[LDA] AuGaTe2 (space group P3m1): D(E) averaged from about 0.4 eV below to about 0.4 eV above EF = 0.327 states/eV per atom
[PBE] MoTiN₂ (space group P3̄m1): D(E) averaged from about 0.4 eV below to about 0.4 eV above EF = 0.342 states/eV per atom
[PBEsol] GeSiC (space group C2/m): D(E) averaged from about 0.4 eV below to about 0.4 eV above EF = 0.091 states/eV per atom
[r2SCAN] Fe₃Li₃TeO₈ (space group R3̄m), P on the O site (6-fold site), x_P = 12.5%: D(E) averaged from about 0.4 eV below to about 0.4 eV above EF = 0.263 states/eV per atom, DOS spin polarization near EF = -13.49 %, M_tot per cell = 9.934 μB, largest atomic spin magnetic moment = 3.177 μB
[PBE+D3(BJ)] SnNbS₃Se (space group P3m1): D(E) averaged from about 0.4 eV below to about 0.4 eV above EF = 0.321 states/eV per atom
[LDA] Ge₃Sb₂Se₆ (space group R3m), Si on the Sb site (site 2 of 2), x_Si = 25%: D(E) averaged from about 0.4 eV below to about 0.4 eV above EF = 0.271 states/eV per atom
[r2SCAN] Ta3Nb2VC3 (space group P3m1), Hf substituting for Nb (site 1 of 2), 1 in 8: D(E) averaged from about 0.4 eV below to about 0.4 eV above EF = 0.367 states/eV per atom
[LAK] lacunar spinel Nb₄GaSe₈, neutral Ga self-interstitial, 26-atom supercell: D(E) averaged from about 0.4 eV below to about 0.4 eV above EF = 0.313 states/eV per atom
[PBE] rock-salt indium monotelluride, Se on the Te site, 1 out of 16: D(E) averaged from about 0.4 eV below to about 0.4 eV above EF = 0.464 states/eV per atom
[PBE] cubic PtBaAs, neutral Pt-site vacancy, 24-atom supercell: D(E) averaged from about 0.4 eV below to about 0.4 eV above EF = 0.441 states/eV per atom
[PBEsol] Cr₂Nb₂CN (space group P2₁/m), neutral H at an interstitial site, 24-atom supercell: D(E) averaged from about 0.4 eV below to about 0.4 eV above EF = 0.446 states/eV per atom
[LDA] Al₂CuCo (space group Cmmm), Au on the Cu site (next to 6 Al and 4 Co), 1 out of 9 (remark: doubtful): D(E) averaged from about 0.4 eV below to about 0.4 eV above EF = 0.599 states/eV per atom
[r2SCAN] Si₄CGe₃ (space group R3m), neutral Ge-site vacancy (site 2 of 3), 32-atom supercell: D(E) averaged from about 0.4 eV below to about 0.4 eV above EF = 0.147 states/eV per atom
[r2SCAN] body-centered cubic niobium, substitutional Pb, 1 out of 32: D(E) averaged from about 0.4 eV below to about 0.4 eV above EF = 1.231 states/eV per atom
[PBEsol] Ti₂Zr (space group P6̄m2): D(E) averaged from about 0.4 eV below to about 0.4 eV above EF = 1.194 states/eV per atom
[LDA] anti-NiAs-type niobium nitride: D(E) averaged from about 0.4 eV below to about 0.4 eV above EF = 0.213 states/eV per atom
[optB88-vdW] WTaS₄ (space group P6̄m2), vanadium on the Ta site, 1 out of 4: D(E) averaged from about 0.4 eV below to about 0.4 eV above EF = 0.334 states/eV per atom, DOS spin polarization near EF = -2.96 %, M_tot per cell = 1.15 μB, largest atomic spin magnetic moment = 0.781 μB
[PBEsol] PtNiSi (space group F-43m), Pd substituting for Pt, 1 in 8: D(E) averaged from about 0.4 eV below to about 0.4 eV above EF = 0.443 states/eV per atom
[PBEsol] HfSeTe, As on the Te site in a sheet, x_As = 8.33%: D(E) averaged from about 0.4 eV below to about 0.4 eV above EF = 0.194 states/eV per atom
[PBEsol] Mg₂Li₃ (space group P1̄): D(E) averaged from about 0.4 eV below to about 0.4 eV above EF = 0.447 states/eV per atom
[r2SCAN+rVV10] WGeSi (space group Cm): D(E) averaged from about 0.4 eV below to about 0.4 eV above EF = 0.147 states/eV per atom
[PBE] platinum (space group Fm3̄m), neutral lattice vacancy, 27-atom supercell: D(E) averaged from about 0.4 eV below to about 0.4 eV above EF = 1.381 states/eV per atom
[r2SCAN] bcc Fe (space group Im-3m): D(E) averaged from about 0.4 eV below to about 0.4 eV above EF = 0.714 states/eV per atom, DOS spin polarization near EF = -36.28 %, largest atomic spin magnetic moment = 2.675 μB; vs experiment: ordered moment = 2.22 μB (bcc, for Fe, polarised neutron diffraction)
[TPSS] Ni₆PtFe (space group Fm3̄m): D(E) averaged from about 0.4 eV below to about 0.4 eV above EF = 1.093 states/eV per atom, DOS spin polarization near EF = -58.20 %, largest atomic spin magnetic moment = 3.007 μB